Computed values

* B2 CsCl, neutral Cs-site vacancy, 32 atoms/cell: DFT (PBEsol) (remark: doubtful: the moment doesn't fit the electron count, so bands are partly filled on this k-mesh) net magnetic moment of the simulation cell (spin only) 0.779 μB, largest atomic spin magnetic moment 0.056 μB
* Na$_{2}$Ga$_{2}$Se$_{3}$ in C2/m, Br dopant on a Se site (site 1 of 2), sublattice concentration 1/12: DFT (PBE) (remark: doubtful: the moment doesn't fit the electron count, so bands are partly filled on this k-mesh) net magnetic moment of the simulation cell (spin only) 0.750 μB, largest atomic spin magnetic moment 0.117 μB
* ordered Na$_{0.5}$Li$_{0.5}$CuO$_{2}$ in P$\bar{1}$, neutral Cu-site vacancy (site 1 of 2), 24 atoms/cell: AM05 net magnetic moment of the simulation cell (spin only) 3 μB, largest atomic spin magnetic moment 0.551 μB
* BaInBO3F2 in P-62c, Be substituting for B, 1 in 6: DFT (PBEsol) net magnetic moment of the simulation cell (spin only) 0.999 μB, largest atomic spin magnetic moment 0.100 μB
* SnMoS4 in P-6m2, neutral Mo vacancy, under +2.4% of biaxial strain in the (0001) plane, 24-atom cell: DFT (LDA) net magnetic moment of the simulation cell (spin only) 0.000 μB, largest atomic spin magnetic moment 0.000 μB
* InP, neutral In-site vacancy, 32 atoms/cell: DFT (PBE) (remark: doubtful: the moment doesn't fit the electron count, so bands are partly filled on this k-mesh) net magnetic moment of the simulation cell (spin only) 1.889 μB, largest atomic spin magnetic moment 0.130 μB
* rhombohedral Sr₂LaRuO₆ in R-3, Ca-for-La substitution, 1 out of 4: DFT (PBEsol) (remark: not the ground state; doubtful) net magnetic moment of the simulation cell (spin only) 11 μB
* GeSi3 in P3m1, P substituting for Si (site 5 of 9), 1 in 27: DFT (PBE) (remark: doubtful) net magnetic moment of the simulation cell (spin only) 0.108 μB, largest atomic spin magnetic moment 0.007 μB
* rutile TiO2 in P42/mnm, neutral Ti vacancy, 24-atom cell: DFT (r2SCAN) net magnetic moment of the simulation cell (spin only) 4 μB
* Al$_{6}$PAs$_{5}$ in P3m1, Pb dopant on an Al site (site 5 of 6), sublattice concentration 1/18: DFT (PBEsol) (remark: doubtful) net magnetic moment of the simulation cell (spin only) 0.248 μB, largest atomic spin magnetic moment 0.030 μB
* ordered Sc$_{0.6}$Al$_{0.4}$N in C2/m, Si dopant on a N site (next to 4 Al and 2 Sc), sublattice concentration 1/15: DFT (PBEsol) net magnetic moment of the simulation cell (spin only) 0.926 μB, largest atomic spin magnetic moment 0.193 μB
* GaAlPAs in P3m1, neutral As interstitial, 36-atom cell: DFT (r2SCAN) net magnetic moment of the simulation cell (spin only) 1 μB, largest atomic spin magnetic moment 0.221 μB
* CuBS$_{2}$ in I$\bar{4}$2d, neutral B-on-Cu antisite defect, 32 atoms/cell: DFT (r2SCAN) (remark: doubtful: the moment doesn't fit the electron count, so bands are partly filled on this k-mesh) net magnetic moment of the simulation cell (spin only) 0.664 μB, largest atomic spin magnetic moment 0.122 μB
* LiH$_{2}$N in C2, neutral Li-site vacancy (14-fold site), 32 atoms/cell: revPBE net magnetic moment of the simulation cell (spin only) 1 μB, largest atomic spin magnetic moment 0.227 μB
* HfZr3O8 in P-4m2, neutral Zr vacancy (site 1 of 2), 48-atom cell: DFT (PBE) net magnetic moment of the simulation cell (spin only) 4 μB, largest atomic spin magnetic moment 0.623 μB
* In$_{2}$Ga$_{3}$AlN$_{6}$ in P3m1, neutral N-site vacancy (site 3 of 6), 48 atoms/cell: DFT (PBEsol) (remark: doubtful) net magnetic moment of the simulation cell (spin only) 0.250 μB, largest atomic spin magnetic moment 0.010 μB